Mg$_{4}$Mn$_{4}$Si$_{3}$Ge in No. 107, uniaxial strain ∥ [110]: +1.5%, transverse dimensions constant by PBEsol+DMFT (remark: not the ground state; doubtful: the result may owe much to the strain of another method's geometry) -> maximum PM-phase persistent d-shell moment 2.343 μB, maximum short-time (τ = 0) d-shell moment 2.846 μB
delta-AuSn in P63/mmc, +0.5% uniaxial strain along [11-20] by GGA-PBEsol (remark: doubtful: the k-mesh, or the interpolation on it, may be too coarse) -> softest optical mode frequency at q = 0 (negative if unstable) 53.19 1/cm, electron-phonon coupling strength λ 0.486, conduction-electron mean free path at 300 K 10.56 nm
V$_{2}$MoO$_{8}$ in No. 35, +1% [100] uniaxial strain by DD-r2SCANH -> theoretical bandgap energy 2.57 eV
Na$_{2}$AgP in No. 63 by mBJ (remark: doubtful) -> directional harmonic mean hole mass ⟨1/m$_{h}$*⟩⁻¹ 0.556 m_e
Nb$_{6}$TiPt in No. 200 by GGA-PBEsol (remark: without LO-TO splitting) -> ω$_{max}$(Γ) 256 1/cm
Sc$_{6}$AlSnC$_{2}$ in No. 225 by r²SCAN -> theoretical bandgap energy 0.00 eV
In$_{2}$AlP$_{2}$As in No. 119, (001) plane strained biaxially by +1.6% by PET-OMAD-S+D3(BJ) (machine-learned potential) -> mean atomic volume 24.0 Å^3/atom
Cs2TeBr3Cl3 in Cm by MACE-MPA-0 (machine-learned potential) -> K$_{0}$ 9 GPa
CuAuSn in No. 216, at the lattice parameters of CuInSn by r²SCAN -> average distance from each atom to its closest neighbor 2.751 Å, average Au-site bond length (4 nearest neighbors) 2.751 Å
K$_{2}$ZnO$_{2}$ in No. 139 by GGA-PBEsol (remark: doubtful: two programs disagree under PBEsol) -> directional harmonic mean hole mass ⟨1/m$_{h}$*⟩⁻¹ 2.393 m_e
yavapaiite-type BaGeP2O8 in C2/m by HSE -> theoretical lowest direct bandgap 6.648 eV
L11 CuNi in No. 166 by HSE -> theoretical bandgap energy 0.00 eV
Au$_{3}$Cu$_{5}$ in No. 65 by PET-MAD-S 1.6 (machine-learned potential) -> isotropic shear modulus μ (Hill approximation) 42.64 GPa, VRH-averaged elastic modulus E 116.0 GPa, polycrystalline Poisson's ratio ν (Hill average) 0.360, longitudinal sound velocity v$_{l}$ (polycrystalline) 3.793 km s⁻¹, polycrystalline shear wave velocity 1.774 km s⁻¹, θ$_{D}$ from elastic constants 247.2 K
ScInSb$_{2}$S$_{6}$ in No. 160, (0001) plane strained biaxially by -3% by r²SCAN -> theoretical bandgap energy 0.45 eV
Ba$_{2}$CaTa$_{2}$O$_{8}$ in No. 166 by r²SCAN -> formation enthalpy -3.16 eV/atom
half-Heusler TaFeSb, (111) plane strained biaxially by +2.4% by MS1 -> mean atomic volume 17.5 Å^3/atom
PtCu2Al in P4/mmm by GGA-PBEsol -> mean atomic volume 12.9 Å^3/atom
Y$_{2}$S$_{2}$Se in No. 71 by LDA -> mean atomic volume 25.7 Å^3/atom
InY$_{2}$Ag in No. 123 by vdW-DF3-opt1 -> theoretical bandgap energy 0.00 eV
Au2AgNiIn2 in C2, +2% biaxial strain in the (010) plane by PET-OMat-S (machine-learned potential) (remark: without LO-TO splitting) -> ω$_{max}$(Γ) 197 1/cm
TiRuPtAl in I-4m2 by r²SCAN -> mass per unit volume 10.73 g/cm³, average distance from each atom to its closest neighbor 2.664 Å, mean separation ⟨d⟩ between ruthenium and its 12 closest neighbors 2.750 Å
IrPd in No. 166 by LDA -> theoretical bandgap energy 0.00 eV
L12 Pt3Ag in Pm-3m by PET-OMat-S (machine-learned potential) (remark: without LO-TO splitting) -> ω$_{max}$(Γ) 186 1/cm
In$_{3}$Ga$_{2}$AlN$_{6}$ in No. 25 by r²SCAN -> directional harmonic mean hole mass ⟨1/m$_{h}$*⟩⁻¹ 0.296 m_e
Sc$_{4}$AsP$_{2}$Te in No. 65 by rev-vdW-DF2 -> mean atomic volume 20.7 Å^3/atom
SrPb$_{5}$Te$_{6}$ in No. 12, external pressure of 1.5 GPa by GGA-PBEsol (remark: doubtful) -> mean electronic dielectric constant ε$_{∞}$ 21.83, mean long-wavelength refractive index 4.672
Hf$_{2}$CSn in No. 166 by GGA-PBEsol -> density of states N(E) averaged over approximately E$_{F}$ ± 0.2 eV 0.482 states/eV per atom, Fermi-surface average of v$_{F}$ 5.249 10⁵ m/s, direction-averaged Drude plasma frequency 5.121 eV, ħω_p,ab 5.839 eV, Drude plasma frequency for light polarized along c 3.235 eV, mean ρ$_{0}$ × λ over crystal directions 12.18 10⁻¹⁶ Ω m²
Hg2Zn3CdSe6 in P1 by r2SCAN+SOC (remark: doubtful: it includes the strain energy of another functional's geometry) -> ΔH$_{mix}$ relative to HgZn$_{2}$Se$_{3}$ (Cc) and HgCd$_{2}$Se$_{3}$ (Cc) 5.309 meV per atom
Cd$_{5}$HgSe$_{4}$Te$_{2}$ in No. 156 by r2SCAN+rVV10 -> formation enthalpy -0.55 eV/atom
Au$_{7}$Zn in No. 225 by r²SCAN -> resistivity ρ at 300 K 13.0 μΩ-cm
YRh$_{2}$B$_{2}$C in No. 139 by r²SCAN -> mean atomic volume 12.2 Å^3/atom
LaScS$_{2}$ in No. 160, at the lattice parameters of LaYS$_{2}$ by r²SCAN -> average distance from each atom to its closest neighbor 2.770 Å, average Sc-site bond length (6 nearest neighbors) 2.720 Å